| formula | space group | case | functional | remark | volume [Å3/atom] |
|---|---|---|---|---|---|
| AgF3 | R-3c | - | r2SCAN | doubtful | 16.6 |
| Hg2NiCo | #123 | - | HSE06 | not the ground state; doubtful | 16.2 |
| TlLiO | #166 | - | r2SCAN+D3(BJ) | - | 15.0 |
| KNa2AsS4 | I-42m | - | LDA | - | 24.0 |
| Sn3TiS6Te2 | #156 | - | rVV10 | - | 24.9 |
| Cu2BeBrCl3 | #8 | -2.4% isotropic strain within the (010) plane | GFN1-xTB (tight binding) | - | 21.8 |
| ordered CdSe0.5Te0.5 | #122 | at p = 1 GPa | WC | - | 30.2 |
| Zn2Be2STe3 | #25 | - | HISS | - | 23.0 |
| CuPd2Cd | #225 | - | r2SCAN+rVV10 | - | 14.9 |
| LaCoSi3 | I4mm | - | LAK | - | 17.0 |
| IBrCl2 | #2 | at p = 4 GPa | HSE06+D3 | - | 26.7 |
| Zn4TiTa | #47 | - | r2SCAN | - | 15.0 |
| AlPt3 | #187 | - | EAM (force field) | doubtful: it relaxed to a cell whose proportions differ from the given one's by over 8% | 15.4 |
| AgCu2 | I4/mcm | - | PBEsol | - | 14.6 |
| Cd3SeC3 | P-6m2 | - | optB88-vdW | - | 17.3 |
| wolframite-type scandium tantalate | #13 | uniaxial strain ∥ [010]: -1% | HSE06 | - | 11.6 |